Calculated properties

r2SCAN predicts that W2Mo (Fmmm) has a mean atomic volume of 15.8 A^3/atom.
LDA predicts that MgCu2SiSeTe3 (Cm) has a mean atomic volume of 24.9 A^3/atom.
r2SCAN gives Mo2AlSb3 (P-4m2) a directionally averaged resistivity–mean free path product of 33.35 10⁻¹⁶ Ω m², a (ρλ)_ab of 28.44 10⁻¹⁶ Ω m² and a ρλ figure of merit for c-axis transport of 50.94 10⁻¹⁶ Ω m².
r2SCAN+D3(BJ) gives BaIn2SnO6 (R3) a directional harmonic mean hole mass ⟨1/m_h*⟩⁻¹ of 2.372 mₑ.
HSEsol predicts that MgCaO2 (Pmmn) has a calculated band gap of 5.80 eV.
r2SCAN+D3(BJ) gives Cs2PbCl4Br2 (I4/mmm) (remark: doubtful: it includes the strain energy of another functional's geometry) a ΔH_f of -1.62 eV/atom.
PBEsol gives SrZnSi2N4 (I-4) (remark: without LO-TO splitting) a highest Γ-point phonon frequency of 888 cm⁻¹.
EAM (force field) predicts that Pd3Cu (Pm-3m) has a lowest zone-center optical phonon frequency (negative if imaginary) of 134.4 cm⁻¹.
HSE06 gives RaS2 (C2/c) (+0.8% biaxial strain in the (001) plane) a mean atomic volume of 32.3 A^3/atom.
r2SCAN+rVV10 gives ZrCoGe2Si2 (R3m) a ΔH_f of -0.34 eV/atom.
PBEsol predicts that InGa3Al2N6 (Pmm2) (remark: without LO-TO splitting) has a highest Γ-point phonon frequency of 752 cm⁻¹.
SCAN predicts that CuZrSn (P63mc) has a density of states within about 0.2 eV of the Fermi energy of 0.365 states/eV per atom.
HSE12s predicts that Tl4SbBi3 (P-43m) has a density of states within about 0.2 eV of the Fermi energy of 0.118 states/eV per atom, a Voigt–Reuss–Hill shear modulus of 14.29 GPa, an E_VRH of 37.40 GPa, a C11 of 44.52 GPa, a C12 of 26.51 GPa and a C44 of 19.48 GPa.
LDA gives ZrNiCuAl (P-3m1) (remark: doubtful: it includes the strain energy of another functional's geometry) an energy relative to the F-43m phase of -8.90 meV per atom.
PBEsol predicts that CaMgAgY (F-43m) (uniaxial strain ∥ [110]: +3.6%, transverse dimensions constant) has a lowest zone-center optical phonon frequency (negative if imaginary) of 53.02 cm⁻¹.
sX-LDA gives SrPb2Bi (P4/mmm) (+1.6% biaxial strain in the (110) plane, other dimensions held) a mean carrier speed at the Fermi energy of 6.469 10⁵ m/s.